ferroelectric t-BaTiO3(001) (space group P4mm) between O-terminated RuO2(110) electrodes in short circuit, 11 cation planes thick, ending in TiO2, rutile RuO2 strained to fit the film, abrupt single-domain model
functional: PBEsol on r²SCAN+rVV10 geometries
remark: the same calculation in HSE06 missed its lab check; sensitive to spin
electron barrier height for polarization directed away from the interface: 0.76 eV
n-type SBH (polarization into the interface): 0.72 eV
hole barrier Φh at the interface with negative bound polarization charge: 1.02 eV
Schottky barrier for holes ΦBp (P toward the contact): 1.06 eV

short-circuited Nb(110)/Pca2_1-ZrO2(001)/Nb(110) heterostructure, t = 8 cation planes, Nb (bcc) strained to film, abrupt, single-domain, P relative to Fm-3m fluorite
functional: TASK on r²SCAN+rVV10 geometries
remark: the same calculation in HSE06 missed its lab check
electron barrier height for polarization directed away from the interface: 1.19 eV
n-type SBH (polarization into the interface): 0.83 eV
hole barrier Φh at the interface with negative bound polarization charge: 3.95 eV
Schottky barrier for holes ΦBp (P toward the contact): 4.31 eV

ferroelectric o-phase (Pca21) Hf0.5Zr0.5O2 (001) layer between two grounded Ti-terminated TiN (111) contacts, thickness 8 cation planes, ordered alloy, NaCl-type TiN strained to the film, abrupt single-domain model, cubic fluorite as the polarization reference, top interface with 1/2 additional O per outermost cation, polarization up (toward the top)
functional: RPBE on r²SCAN+rVV10 geometries
remark: the same calculation in HSE06 missed its lab check
electron barrier height for polarization directed away from the interface: 0.78 eV
n-type SBH (polarization into the interface): 0.38 eV
hole barrier Φh at the interface with negative bound polarization charge: 3.38 eV
Schottky barrier for holes ΦBp (P toward the contact): 3.77 eV

short-circuited Ru(0001)/Pca2_1-Hf0.5Zr0.5O2(111)/Ru(0001) heterostructure, 6 cation planes thick, ordered alloy, hcp Ru strained to fit the film, abrupt single-domain model, polarization counted from cubic fluorite, with 1/2 O removed and 1/2 F added for each outermost cation at its top interface, polarized away from the top interface
functional: TASK on r²SCAN+rVV10 geometries
remark: the same calculation in HSE06 missed its lab check
electron barrier height for polarization directed away from the interface: 1.94 eV
n-type SBH (polarization into the interface): 2.43 eV
hole barrier Φh at the interface with negative bound polarization charge: 3.37 eV
Schottky barrier for holes ΦBp (P toward the contact): 2.88 eV